Calculated properties

At the PBEsol ΔSCF on HSE06 geometries level, a Hf atom (bonded to 5 O at 1.93 to 2.36 Å; 4.0 Å from the defect's centre; 0.7 Å into the amorphous HfO2 from the interface) at an O vacancy with added H (charge +3; 0.9 Å into the amorphous HfO2 from the interface) in a stack of amorphous HfO2 on amorphous SiO2 (remark: atoms' shifts narrowly missed their lab check; one small model of the interface; includes a wider rearrangement of the stack; atoms move off their sites; the passivant doesn't stay bonded at the defect; the frozen core made Hf's shifts 21% too large in test molecules) shows a core-level Hf 4f binding-energy shift (relative to the mean line inside the amorphous HfO2 without the defect) of 0.94 eV, an initial-state part of the Hf 4f shift (relative to the mean line inside the amorphous HfO2 without the defect) of 0.73 eV and a final-state (screening) part of the Hf 4f shift (relative to the mean line inside the amorphous HfO2 without the defect) of 0.21 eV.
According to PBEsol ΔSCF on HSE06 geometries, a Hf atom (bonded to 6 O at 1.93 to 2.24 Å; 1.3 Å into the amorphous HfO2 from the SiO2/HfO2 interface nearest the channel's lower face) in a stack of HfO2/nitrided SiO2/Si(001) (remark: atoms' shifts narrowly missed their lab check; one small model of the interface; a final state kept from drawing electrons into an empty level; the frozen core made Hf's shifts 21% too large in test molecules) has a core-level Hf 4f binding-energy shift (relative to the mean line inside the amorphous HfO2) of 0.07 eV, an initial-state part of the Hf 4f shift (relative to the mean line inside the amorphous HfO2) of -0.08 eV and a final-state (screening) part of the Hf 4f shift (relative to the mean line inside the amorphous HfO2) of 0.15 eV.
At the PBEsol ΔSCF on r2SCAN geometries level, a pair made of a La-for-Hf substitution and interstitial H in baddeleyite-type hafnia (charge -2, atom: Hf with 7 O at 1.98 to 2.33 Å and 1 H at 2.10 Å, 2.1 Å from the defect) (remark: such values missed their lab check, which had only other elements; the frozen core may make Hf's shifts 10 to 20% too large) shows a core-level Hf 4f binding-energy shift (relative to the perfect crystal) of -0.67 eV.